DFT results

With HSE06 ΔSCF on r2SCAN geometries, we obtain for Ag on the Hf site in hafnium zirconate (HfZrO$_{4}$) [Pc, monoclinic] (polar orthorhombic phase, Hf and Zr in alternate (001) planes, charge -3, atom: Hf with 7 O at 1.95 to 2.27 Å, 3.7 Å from the defect) (remark: such values missed their lab check, which had only other elements; the frozen core may make Hf's shifts 10 to 20% too large) a binding-energy shift of the Hf 4f photoemission peak from its position in the defect-free material of -0.66 eV.
With PBEsol ΔSCF on r2SCAN geometries, we obtain for an oxygen divacancy in hafnon (hafnium(IV) silicate) (charge 0, atom: Hf with 6 O at 2.10 to 2.30 Å, 2.2 Å from the defect) (remark: such values missed their lab check, which had only other elements; the frozen core may make Hf's shifts 10 to 20% too large) a binding-energy shift of the Hf 4f photoemission peak from its position in the defect-free material of -1.00 eV.
Calculations on C on the O site neighboring Si on the Hf site in monoclinic hafnium dioxide (charge +2, on the O site with 3 Hf at 2.04 to 2.14 Å, atom: Hf with 6 O at 2.04 to 2.27 Å and 1 C at 2.41 Å, 2.2 Å from the defect) with PBEsol ΔSCF on r2SCAN geometries (remark: such values missed their lab check, which had only other elements; the frozen core may make Hf's shifts 10 to 20% too large) yield a binding-energy shift of the Hf 4f photoemission peak from its position in the defect-free material of 0.08 eV.
With r2SCAN ΔSCF, we obtain for a Hf atom (bonded to 6 O at 2.02 to 2.22 Å and 1 N at 2.59 Å; bonded to the added O; 2.6 Å into the monoclinic HfO2(010) from the electrode's outer plane) at interstitial O (2.1 Å into the monoclinic HfO2(010) from the electrode's outer plane) in a stack of monoclinic HfO$_{2}$(010) sandwiched between TiN(001) electrodes (remark: atoms' shifts narrowly missed their lab check; one small model of the interface; the stack has a lower, rebuilt form; includes a wider rearrangement of the stack; atoms move off their sites; without the defect, a final state screened by an electron from the metal, up to 1 eV under the poorly screened one; a final state screened by an electron from the metal, up to 1 eV under the poorly screened one; the frozen core made Hf's shifts 21% too large in test molecules) a change in the same atom's Hf 4f binding energy on introducing the defect of 0.14 eV.
With PBEsol ΔSCF on HSE06 geometries, we obtain for a Hf atom (bonded to 6 O at 2.08 to 2.76 Å and 1 Al at 3.09 Å; 2.1 Å from the defect's centre; 0.4 Å into the amorphous HfO2 from the interface) at an O vacancy (charge -2; 0.5 Å into the amorphous Al2O3 from the interface) in a stack of all-amorphous HfO$_{2}$-on-Al$_{2}$O$_{3}$ stack (remark: atoms' shifts narrowly missed their lab check; one small model of the interface; the frozen core made Hf's shifts 21% too large in test molecules) a change in the same atom's Hf 4f binding energy on introducing the defect of -1.64 eV, a Hf 4f core-level shift in the initial-state approximation, with respect to the same atom in the absence of the defect of -0.96 eV and a contribution of final-state screening to the hafnium 4f XPS shift compared with the same atom without the defect of -0.68 eV.